## HfTi5In6 (space group Immm), (001) surface, 6.3 Å film
HSE12 results
remark: doubtful: it includes the strain energy of another functional's geometry
γ_surf: 1.59 J/m2

## NbIr4Al5 (space group No. 123), (110)-oriented surface, 8.4 Å film
r²SCAN results
γ_surf: 2.12 J/m2

## Hf3CoGa3 (space group C2/m), (001) surface, 12.4 Å film
BEEF-vdW results
remark: doubtful: it includes the strain energy of another functional's geometry
γ_surf: 1.96 J/m2

## ordered Mg0.4Cd0.6S0.8Se0.2 (space group No. 160), (11-20)-oriented surface, 8.2 Å film
PET-OMAD-S (machine-learned potential) results
γ_surf: 0.45 J/m2

## Au2Zn3 (space group No. 43), (100)-oriented surface, 9.2 Å film
mBEEF results
remark: doubtful: it includes the strain energy of another functional's geometry
γ_surf: 0.66 J/m2

## Ru4Rh (space group No. 164), (10-10)-oriented surface, 9.3 Å film
MACE-MPA-0 (machine-learned potential) results
γ_surf: 2.72 J/m2

## Ti2CrCN2 (space group Immm), (010) surface, 8.3 Å film
r²SCAN results
γ_surf: 1.55 J/m2

## V5Cr4 (space group No. 139), (110)-oriented surface, 18.4 Å film
PET-MAD-S 1.6 (machine-learned potential) results
γ_surf: 3.14 J/m2

## ordered SrMg0.5Zn0.5 (space group No. 225), (110)-oriented surface, 5.6 Å film
SevenNet-0 (machine-learned potential) results
γ_surf: 0.21 J/m2

## Ca6Zn5Ga (space group No. 65), (010)-oriented surface, 22.9 Å film
GGA-PBEsol results
γ_surf: 0.75 J/m2

## Sc5SeS5 (space group No. 2), (010)-oriented surface, 10.9 Å film
r²SCAN results
γ_surf: 1.54 J/m2

## CaBiS2Cl (space group No. 12), (100)-oriented surface, 19.7 Å film
GGA-PBEsol results
γ_surf: 0.41 J/m2